Calculated properties

crystal; space group; case; method; remark; result
hydroxylated rutile SnO2(110), with 4.7 terminal OH and 4.7 bridging OH per nm²; -; "Mo atom (in ClMoO2; bonded to 2 O and Cl, and to O of the surface) of the adsorbed product of the step O-H* + MoO2Cl2 → O-MoO2Cl* + HCl, adsorbed at an areal density of 0.78/nm²"; r2SCAN on r2SCAN+rVV10 geometries; the product may have lower forms; Bader charge of Mo (ground state) 2.58 e
bare Mo(110) slab; -; "surface Mo atom (bonded to H and 10 Mo, and to 2 C of the adsorbate; 0.1 Å above the adsorbate-free surface's top heavy atom) beside reacted AlEt3 (split into C4H10Al (on Mo) and C2H5 (on Mo)), adsorbed at an areal density of 0.89/nm²"; r2SCAN on r2SCAN+rVV10 geometries; other products may be lower; "Bader charge of Mo (ground state) 0.21 e; Bader charge of Mo (with the core hole, counting its charge) -0.22 e"
amino-functionalized (001) facet of monoclinic-phase HfO2, carrying 3.8 NH2 bridges and 3.8 OH bridges per nm²; -; "Mo atom (in ClMoO2; bonded to 2 O and Cl, and to 2 O and N of the surface) of the adsorbed product of the step N-H* + MoO2Cl2 → N-MoO2Cl* + HCl, adsorbed at an areal density of 0.95/nm²"; r2SCAN on r2SCAN+rVV10 geometries; "the surface is metastable, as it has a lower form; the product may have lower forms; less sure, as electrons probably drifted into a level that the hole pulls down"; "Bader charge of Mo (with the core hole, counting its charge) 2.27 e; adsorbate's gain of Bader electrons with the core hole (which overstates the charge transfer) 0.67"
TiN; Fm-3m; Mo_Ti at the (111) CTB with a cation twin plane; r²SCAN; -; "Bader charge of Mo (on the site nearest the fault plane) 1.35 e; distance from Mo to its nearest atom (on the site nearest the fault plane) 2.162 Å; Bader charge of Mo (far from the fault) 1.45 e; distance from Mo to its nearest atom (far from the fault) 2.167 Å; relaxation volume (far from the fault) 1.0 Å³"
CoSi2; Fm-3m; point defect Mo_i; r²SCAN; -; "Bader charge of Mo 0.30 e; magnetic moment of Mo 0.0 μB; relaxation volume 13.4 Å³; shortest Mo-Si distance 2.47 Å; shortest Mo-Co distance 2.65 Å"
Si(100)-(2×1) slab with one NH2 at the same end of every dimer in a row and one H at the opposite end; -; Mo atom (bonded to 2 O and 2 Cl, and to 2 N of the surface) of intact adsorbed MoO2Cl2, adsorbed at an areal density of 0.85/nm²; r2SCAN on r2SCAN+rVV10 geometries; "at best metastable, as a reacted form is lower; less sure, as electrons probably drifted into a level that the hole pulls down"; "Bader charge of Mo (with the core hole, counting its charge) 2.11 e; adsorbate's gain of Bader electrons with the core hole (which overstates the charge transfer) 0.67"
monoclinic HfO2(010) between Mo(110) electrodes; -; "Mo atom (bonded to 2 O at 2.15 to 2.35 Å and 6 Mo at 2.65 to 3.08 Å; in the electrode's outer plane) in a stack"; r²SCAN; one small model of the interface; Bader charge of Mo (ground state) 0.34 e
clean amorphous InGaZnO4; -; Mo atom (bonded to 2 O and 2 Cl, and to 2 O of the surface) of intact adsorbed MoO2Cl2, adsorbed at an areal density of 0.86/nm²; r2SCAN on r2SCAN+rVV10 geometries; "one small patch, and a learned potential made the glass; partly dissociated, with a bond stretched by over 18%; at best metastable, as a reacted form is lower; less sure, as electrons probably drifted into a level that the hole pulls down"; "Bader charge of Mo (with the core hole, counting its charge) 2.29 e; adsorbate's gain of Bader electrons with the core hole (which overstates the charge transfer) 0.53"